[r2SCAN on HSE06 geometries] monoclinic zirconium(IV) oxide (No. 14), hydrogen-scandium pair (H_i–Sc_Zr), charge -1, spin 1/2, about C1 symmetry, nucleus: Zr with 7 O at 2.13 to 2.26 Å, with the most spin (remark: not checked against measurements; this charge is never the stable one): quadrupolar coupling constant of ⁹¹Zr = -27.8 MHz